* monoclinic La₂Pt₃Al₉ (space group C2/c): r2SCAN stiffness matrix element C11 243 GPa, stiffness matrix element C12 72.8 GPa, stiffness matrix element C13 67.7 GPa, stiffness matrix element C22 243 GPa, stiffness matrix element C23 64.4 GPa, stiffness matrix element C33 174 GPa
* LaSnB12 (space group Fm-3m): r2SCAN stiffness matrix element C11 443 GPa, stiffness matrix element C12 30.4 GPa, stiffness matrix element C44 66.2 GPa